First-principles data

Formula  Symmetry  Theory  Remark  Result
Cs2NbI4Cl2  I4/mmm  r2SCAN+rVV10  -  formation energy relative to the convex hull 1 meV/atom; cohesion energy 3.33 eV/atom; density 4.43 g/cm3; spin-orbit-corrected formation energy per atom -1.453 eV/atom
Ag2CdIBr3  P1, no. 1  r2SCAN+rVV10  -  4p orbital population per Br atom (occupied states) 5.6; normalized first moment of the occupied Br 4p projected density of states about the VBM -2.47 eV
scandium cobalt phosphide (Sc2Co12P7)  P-6, no. 174  r²SCAN  -  magnetic moment per atom 0.29 μB/atom
WMo4 intermetallic  C2/m, no. 12  r²SCAN  -  Im ε_inter at ħω = 0.5 eV 17; Im ε_inter at ħω = 0.75 eV 21; Im ε_inter at ħω = 1 eV 21; Im ε_inter at ħω = 1.25 eV 19; Im ε_inter at ħω = 1.5 eV 21; Im ε_inter at ħω = 2 eV 30
Hg2TeS  I-42d, no. 122  r2SCAN+rVV10  -  abs. cross section per particle volume (small sphere in water, 400–700 nm) 12 μm²/μm³; abs. cross section per particle volume (small sphere in water, 700–1350 nm) 2.7 μm²/μm³
TiFePd4 intermetallic  Cmmm, no. 65  r²SCAN  -  CIELAB lightness L* 81; CIE a* 2; CIE 1976 b* coordinate -4; chroma (C*_ab) 4
SrCdMn2Cl8  P2/m  r2SCAN+U+rVV10  -  electron DOS mass m_de 0.53 m0; conduction-band effective DOS at 300 K 9.8e+18 cm^-3; separation between the lowest conduction band and the next one of the same spin 0.38 eV; hole eff. mass 1.7 m0; hole DOS effective mass 2.7 m0; effective density of states at the valence band edge at 300 K 1.1e+20 cm^-3
protactinium molybdenum oxide (PaMo5O16)  P2, no. 3  r2SCAN+U  -  magnetic moment per atom 0.00 μB/atom
Cu4AuGe  Imma  r²SCAN  -  d_NN(Cu–Ge) 2.46 Å; closest Cu–Cu contact distance 2.55 Å; d_NN(Cu–Au) 2.65 Å
Ti5SiSb3  P63/mcm  r²SCAN  -  N(E_F) 0.50 per eV per atom
Sr2CaSbN  P4/mmm, no. 123  r2SCAN+rVV10  -  B/G ratio 1.20; longitudinal wave speed c_L 5.09 km s⁻¹; transverse elastic wave velocity v_t 3.20 km s⁻¹; average elastic wave velocity v_m 3.52 km s⁻¹; Debye temperature 354 K; glass limit of κ_lat 0.73 W m⁻¹ K⁻¹
lithium silver hydride (Li3AgH4)  Pmn21, no. 31  HSE  -  calculated direct gap E_g^dir 3.73 eV; calculated band-gap energy (incl. SOC) 3.55 eV
olivine-type NaYbGeO4  -  r²SCAN  -  calculated E_gap 0.86 eV
Ba2Pt5Cu5 intermetallic  Pmmm, no. 47  r²SCAN  -  worst-axis ρ_0λ 24.2 ×10⁻¹⁶ Ω m²
Y5Ru2Bi  I4/mcm  r²SCAN  metallic, and in good metals electrons carry most of the heat  B/G ratio 2.59; longitudinal wave speed c_L 3.62 km s⁻¹; transverse elastic wave velocity v_t 1.83 km s⁻¹; average elastic wave velocity v_m 2.05 km s⁻¹; Debye temperature 207 K; glass limit of κ_lat 0.46 W m⁻¹ K⁻¹
Pd3PtBi2  Immm  r²SCAN  -  compression modulus 122 GPa